Simulation summary

1. amorphous In-Ga-Zn oxide (In:Ga:Zn = 2:1:3), O atom (neighbours Zn at 1.98 Å (which has 4 O), Zn at 2.00 Å (5 O), Zn at 2.08 Å (4 O), In at 2.18 Å (5 O); 2.71 Å from the defect) at an O vacancy (charge +2; the missing O was bonded to 2 In and 1 Zn; nearest metals Zn at 2.3 Å, In at 2.3 Å, In at 2.8 Å, In at 3.1 Å and In at 3.2 Å), 1 eV broadening, energy scale calibrated to ZnO's measured peak: r2SCAN with half a core hole (remark: such values missed their lab check; a learned potential made the glass) O K-edge onset energy (σ = 0.25 Mb) 531.31 eV, O K-edge XAS centroid (528–548 eV) 538.60 eV, position of the 1st of 4 absorption peaks at the O K edge 534.1 eV, energy of the 2nd of 4 maxima in the oxygen K-edge X-ray absorption spectrum 536.0 eV, E<sub>peak</sub> (O K-edge absorption, peak 3 of 4) 540.9 eV, oxygen K-edge absorption peak energy (4th of 4 peaks) 544.3 eV
2. amorphous ternary oxide containing indium and gallium in a mole ratio of 3 to 1, O atom (neighbours In at 2.07 Å (which has 4 O), Ga at 2.11 Å (6 O), In at 2.17 Å (6 O), In at 2.21 Å (5 O)), non-defective cell, melt-quench realization 7, spectrum broadened by 1 eV, photon energies calibrated using the experimental ZnO peak: r2SCAN with half a core hole (remark: such values missed their lab check; a learned potential made the glass) O K-edge onset energy (σ = 0.25 Mb) 531.72 eV, O K-edge XAS centroid (528–548 eV) 538.52 eV, position of the 1st of 3 absorption peaks at the O K edge 533.6 eV, energy of the 2nd of 3 maxima in the oxygen K-edge X-ray absorption spectrum 536.2 eV, E<sub>peak</sub> (O K-edge absorption, peak 3 of 3) 539.1 eV
3. amorphous ternary oxide containing indium and gallium in a mole ratio of 1 to 5, O atom (neighbours Ga at 1.82 Å (which has 4 O), Ga at 1.97 Å (5 O), In at 2.19 Å (5 O)), non-defective cell, melt-quench realization 4, spectrum broadened by 1 eV, photon energies calibrated using the experimental ZnO peak: r2SCAN with half a core hole (remark: such values missed their lab check; a learned potential made the glass) O K-edge onset energy (σ = 0.25 Mb) 531.91 eV, O K-edge XAS centroid (528–548 eV) 538.70 eV, position of the 1st of 4 absorption peaks at the O K edge 533.5 eV, energy of the 2nd of 4 maxima in the oxygen K-edge X-ray absorption spectrum 535.5 eV, E<sub>peak</sub> (O K-edge absorption, peak 3 of 4) 539.6 eV, oxygen K-edge absorption peak energy (4th of 4 peaks) 543.7 eV
4. amorphous In-Ga-Zn oxide (In:Ga:Zn = 2:1:2), O atom (of a hydroxyl; neighbours Zn at 2.07 Å (which has 4 O), In at 2.27 Å (6 O), In at 2.37 Å (6 O); H at 0.970 Å; 0.97 Å from the defect) at interstitial H (charge +1; as a hydroxyl; nearest metals Zn at 2.4 Å, In at 2.7 Å, In at 2.7 Å, In at 2.8 Å and Zn at 2.9 Å), 1 eV broadening, energy scale calibrated to ZnO's measured peak: r2SCAN with half a core hole (remark: such values missed their lab check; a learned potential made the glass) O K-edge onset energy (σ = 0.25 Mb) 533.69 eV, O K-edge XAS centroid (528–548 eV) 539.46 eV, position of the 1st of 2 absorption peaks at the O K edge 537.0 eV, energy of the 2nd of 2 maxima in the oxygen K-edge X-ray absorption spectrum 539.6 eV
5. amorphous In-Ga-Zn-O (In:Ga:Zn = 3:2:1), O atom (neighbours Zn at 1.90 Å (which has 4 O), In at 2.08 Å (5 O), In at 2.10 Å (6 O)), non-defective cell, melt-quench realization 6, spectrum broadened by 1 eV, photon energies calibrated using the experimental ZnO peak: LAK with a full core hole on r2SCAN geometries (remark: such values missed their lab check; a learned potential made the glass) O K-edge onset energy (σ = 0.25 Mb) 530.94 eV, O K-edge XAS centroid (528–548 eV) 538.45 eV, position of the 1st of 2 absorption peaks at the O K edge 532.4 eV, energy of the 2nd of 2 maxima in the oxygen K-edge X-ray absorption spectrum 539.8 eV
6. amorphous In-Zn oxide (In:Zn = 2:1), O atom (neighbours In at 2.13 Å (which has 5 O), In at 2.14 Å (5 O), In at 2.14 Å (5 O), In at 2.38 Å (6 O)), defect-free, quenched sample 7, rearranged to a lower form, 1 eV broadening, energy scale calibrated to ZnO's measured peak: LAK with a full core hole on r2SCAN geometries (remark: such values missed their lab check; a learned potential made the glass) O K-edge onset energy (σ = 0.25 Mb) 531.68 eV, O K-edge XAS centroid (528–548 eV) 538.23 eV, position of the 1st of 4 absorption peaks at the O K edge 533.4 eV, energy of the 2nd of 4 maxima in the oxygen K-edge X-ray absorption spectrum 535.6 eV, E<sub>peak</sub> (O K-edge absorption, peak 3 of 4) 537.6 eV, oxygen K-edge absorption peak energy (4th of 4 peaks) 545.3 eV
7. amorphous ternary oxide containing gallium and zinc in a mole ratio of 1 to 1, O atom (neighbours Ga at 1.84 Å (which has 4 O), Ga at 1.87 Å (4 O), Zn at 1.95 Å (4 O)), non-defective cell, melt-quench realization 2, spectrum broadened by 1 eV, photon energies calibrated using the experimental ZnO peak: r2SCAN with a full core hole (remark: such values missed their lab check; a learned potential made the glass) O K-edge onset energy (σ = 0.25 Mb) 532.99 eV, O K-edge XAS centroid (528–548 eV) 538.62 eV, energy of the sole O K-edge XANES peak 534.6 eV
8. amorphous In-Ga-Zn oxide (In:Ga:Zn = 1:3:6), O atom (of a hydroxyl; neighbours Zn at 2.05 Å (which has 4 O), Zn at 2.06 Å (4 O), Zn at 2.09 Å (4 O); H at 1.005 Å; 1.0 Å from the defect) at interstitial H (charge +1; as a hydroxyl; nearest metals Zn at 2.3 Å, Zn at 2.4 Å, Zn at 2.8 Å, Zn at 2.9 Å and In at 2.9 Å), 1 eV broadening, energy scale calibrated to ZnO's measured peak: r2SCAN with half a core hole (remark: such values missed their lab check; a learned potential made the glass) O K-edge onset energy (σ = 0.25 Mb) 533.60 eV, O K-edge XAS centroid (528–548 eV) 540.16 eV, position of the 1st of 3 absorption peaks at the O K edge 537.0 eV, energy of the 2nd of 3 maxima in the oxygen K-edge X-ray absorption spectrum 540.2 eV, E<sub>peak</sub> (O K-edge absorption, peak 3 of 3) 545.7 eV